We ran HSEsol on HgCr2S4 (Fd-3m) and found that its E$_f$ is -0.90 eV atom⁻¹.